Simulation summary

r2SCAN with HSE06 band edges gives a crystalline HfWC₂ electrode on ZrO₂, with 7 interfacial O atoms per nm² (remark: a learned potential made the glass; doubtful) a Schottky barrier height for holes of 3.966 eV. r2SCAN+rVV10 predicts that Pr₂O₂Te(101) on an YCuO₂(101̄0) substrate has a work per unit area to separate the interface into two free surfaces of 0.96 J/m^2, a shortest interfacial contact distance of 2.22 Å and a dipole potential step across the interface of -1.91 eV.